DFT results

tetragonal (P42/nmc) phase of Hf0.5Zr0.5O2 doped with Y on 12.5% of cation sites, with 3.12% of the O sites vacant for charge compensation, epitaxially strained to the (111) plane of the polar phase at -2% biaxial strain, in its own lowest-energy orientation, single Hf14Zr14Y4O62 SQS by DFT (LDA) (remark: not checked against measurements) -> tr(ε∞)/3 5.24
amorphous Ta2O5 with 4.7 OH per nm², reaction O-H* + Ru(EtCp)(dmpd) → O-Ru(dmpd)* + EtCpH (Ru(EtCp)(dmpd) = (2,4-dimethylpentadienyl)(ethylcyclopentadienyl)ruthenium), 1.27 nm² cell by rev-vdW-DF2//r2SCAN+rVV10 (remark: not checked against measurements; one patch of a glass that a learned potential made; the slab has a lower form) -> E(adsorbed products) − E(separated reactants) -0.61 eV, overall energy change of reaction from isolated reactants to isolated products 1.40 eV, byproduct desorption energy, E_des 2.01 eV
Ge-I, zirconium at a substitutional site, neutral, Zr relaxed off-center, defect concentration 1 × 10²⁰ cm⁻³ by PBEsol (partly with r2SCAN force constants) + T-matrix and Boltzmann transport (remark: the same calculation in r2SCAN missed its lab check; from a small supercell, whose images affect the defect strongly; the host's gap nearly or wholly closes in this functional) -> phonon thermal conductivity at room temperature with the defect's mass mismatch but unchanged force constants 48.8 W/m-K, lattice thermal conductivity κL at room temperature including only the force-constant perturbation of the defect 24.7 W/m-K
single H atom bound to the Ru(0001) slab already carrying 1.9 C2H5C5H4 fragments per nm², slab cell with a surface area of 1.59 nm² by RPBE//rev-vdW-DF2 (remark: the same calculation in rev-vdW-DF2 missed its lab check on clean surfaces; the clean surface's cell may differ in width) -> ΔΔE_ads vs. clean surface (positive = weaker binding) 0.03 eV
excess Al atom in BPSG with B:P:Si = 3:2:14, for q = 0, averaged over cells with only the lowest-energy site of each counted by DFT-r2SCAN (remark: not checked against measurements; the glass is a bond-switching model) -> E_sol vs. bulk Al -1.28 eV, E_sol (ref. free Al atom) -4.87 eV
O interstitial in 1:3:6 (In:Ga:Zn) amorphous In-Ga-Zn oxide, at a site where it rests at charge 0 as a peroxide ion, with O bonded to Ga at 1.93 Å, Ga at 1.95 Å, and O bonded to Zn at 1.97 Å, Zn at 2.05 Å by DD-PBE0 (remark: a learned potential made the glass; not checked against measurements, and a related check on crystals missed; a single hole may be bound too weakly; one site in one model; includes a lasting rearrangement of the glass) -> effective two-electron correlation energy (U_eff) -0.18 eV
[Al(C2H4NO2)(OH)(H2O)3]⁺ dissolved in water, octahedral, singlet, ligand bound by 1 amine N and 1 carboxyl O; ligand, in any protonation state: glycinate by ωB97M-V/SMD//B3LYP-D4 with no outer waters -> HOMO energy -10.389 eV, E_LUMO (possibly a diffuse state) 0.434 eV, gas-to-solution transfer energy (continuum solvent model) -388.7 kJ/mol, dipole moment (origin at the center of mass) 10.84 D
methylated amorphous SiO2 with 2.8 × 10¹⁴ Si-CH3/cm² and 1.4 × 10¹⁴ OH/cm² (SiOCH model), triethylaluminium adsorbed on a full inhibitor layer of (dimethylamino)trimethylsilane (bound by SiMe3(NMe2) + H* → SiC3H9* + C2H7N; 0.7 per nm²), in-plane cell area 1.45 nm² by r2SCAN+rVV10 (remark: not checked against measurements; one patch of a glass that a learned potential made; the slab may have a lower form) -> adsorption energy for molecular (undissociated) adsorption, negative if favourable -0.82 eV
isolated Cu atom adsorbed on Mo(110) covered by two pseudomorphic Nb overlayers by RPBE (remark: the same calculation in r2SCAN+rVV10 missed its lab check on metal adatoms; the added element's arrangement is assumed) -> adsorption energy relative to the free atom (negative = bound) -3.008 eV
the gas-phase oxidative addition RhCp + HI → RhHCpI by ωB97X-D3(BJ) -> reaction entropy change ΔS at 298 K and a pressure of 1 bar -139.2 J/(mol K), ΣZPE(products) − ΣZPE(reactants) 12.5 kJ/mol
Si [Fd-3m], ordered alloy with Ge on 1 of 8 Si sites, neutral Si7Ge cell of symmetry P-43m, in tension along [111], other stresses relaxed by DFT-r2SCAN -> length of the most stretched Si–Si bond at 12.5% tensile strain 2.607 Å, length of the most stretched Si–Si bond at 15% tensile strain 2.676 Å, length of the most stretched Si–Si bond at 17.5% tensile strain 2.751 Å, length of the most stretched Si–Si bond at 18.8% tensile strain 2.794 Å, length of the most stretched Si–Si bond at 20% tensile strain 2.830 Å, length of the most stretched Si–Si bond at 21.2% tensile strain 2.878 Å
transition state in the aqueous cleavage of the Si-Si bond of Si(OH)3-SiH3 (a cluster model of silicon) by water, no further explicit waters, etchant at 1 mol/L, direct path with no adduct; at this point: Si-O forms, Si-Si breaks and H transfer by B3LYP-D4/C-PCM -> length of the Si–Si bond to the leaving group 3.130 Å, imaginary frequency magnitude 283 cm^-1, length of the forming Si–O bond 1.773 Å, angle between the forming bond and the leaving-group bond 75 °